compound, space group, case, expt., method, remark, result
Mg2ZnO3, P-3m1, +2.4% (0001) biaxial strain, -, rigid-ion Morse (force field), -, "energy relative to the unstrained cell 11.41 meV/atom; mean in-plane stress, positive in tension 7.814 GPa"
ordered Sn0.1Ge0.9, R3m, -, -, SevenNet-0 (machine-learned potential), -, bulk modulus 42 GPa
B2 NiMn, -, -2% (001) biaxial strain, -, DFT (PBE), without LO-TO splitting, highest zone-center phonon frequency 249 cm-1
SrRuO3, I4/mcm, +1.2% uniaxial strain along [110], unstrained SrRuO3 (orthorhombic): saturation moment per atom 0.28 μB (low temperature), DFT (LDA), -, net magnetic moment 0.12 μB/atom
WSn3O8, Pmmm, +0.5% (100) biaxial strain, -, DFT (PBEsol), -, "energy relative to the unstrained cell 0.302 meV/atom; mean in-plane stress, positive in tension 1.131 GPa"
LiBeP, P4/nmm, -, -, hybrid DFT (HSE06), -, theoretical smallest direct gap 2.271 eV
Ga3Zn, Pm-3m, -, -, PET-OMat-S (machine-learned potential), -, volume 17.9 Å³/atom
Co4NiSi10, I4/mmm, -1% (110) biaxial strain, -, DFT (PBEsol), doubtful: the differences between the cells may be largely numerical noise or rounding, density of states within about 0.4 eV of the Fermi level 0.274 states/eV per atom
SbNbC2, P63mc, -, -, DFT (LDA), doubtful: it relaxed to a cell whose proportions differ from the given one's by over 8%, volume 17.4 Å³/atom
Ca2NCl, R-3m, "under uniaxial strain of -3% in the [0001] direction, other dimensions fixed", -, HSE06@PBE, -, theoretical band gap 3.59 eV
TiSiO4, C2, "ε_[001] = +1.5%, uniaxial", -, DFT (PBEsol), -, theoretical band gap 3.71 eV
SrPbTi2O6, Pmm2, "ε_[010] = +2.4%, uniaxial", -, DFT (PBE), doubtful, mean electron effective mass 0.89 m_e
ScAg2, I4/mmm, -, -, DFT (PBEsol), -, density of states within about 0.2 eV of the Fermi level 0.390 states/eV per atom; mean Fermi velocity 5.233 10⁵ m/s
ordered GaTe0.25Se0.75, P-3m1, "+2.25% shear, axes [11-20] and [0001]", -, HSE06@PBE, -, theoretical smallest direct gap 1.316 eV
KNaGa2Te4, I422, "ε_[110] = +1%, uniaxial", -, DFT (PBEsol), -, lattice constant a 8.314 Å; lattice constant c 6.832 Å; density 5.007 g/cm³; mean distance to the nearest neighbour 2.843 Å; shortest distance from Ga to its first shell of neighbours 2.651 Å; longest distance from Ga to its first shell of neighbours 2.655 Å
MgCuW2O8, P2, -, -, DFT (PBE), -, density 7.169 g/cm³; mean distance to the nearest neighbour 1.884 Å; lattice constant a 4.715 Å; lattice constant b 5.799 Å; lattice constant c 4.946 Å; β of the conventional cell 91.47 °